an O vacancy in the near-interface region of crystalline monoclinic HfO₂(001) on amorphous SiO₂ (at a depth of 0.7 Å in monoclinic HfO₂ from interface 1) was studied in HSE06 (remark: one site in one model; this method missed its lab check), where its E(+2/+1) − E_v, m-HfO₂ equals 3.91 eV and its E(+1/0) − E_v, m-HfO₂ equals 4.51 eV.